compound, system, functional, remark, Maxwellian electron-impact ionization rate coefficient at T_e = 2 eV [m³/s], Maxwellian electron-impact ionization rate coefficient at T_e = 3 eV [m³/s], Maxwellian electron-impact ionization rate coefficient at T_e = 5 eV [m³/s], Maxwellian electron-impact ionization rate coefficient at T_e = 10 eV [m³/s]
gaseous SiF2(NHMe), name: difluoro(methylamido)silicon, binary-encounter-Bethe (BEB) theory on Hartree-Fock orbitals with an ωB97M-V threshold, not checked against measurements, 2.1e-16, 1.5e-15, 9.1e-15, 5.1e-14
gaseous SeO2, name: selenium dioxide, binary-encounter-Bethe (BEB) theory on Hartree-Fock orbitals with an ωB97M-V threshold, not checked against measurements, 6e-17, 6.5e-16, 5.3e-15, 3.3e-14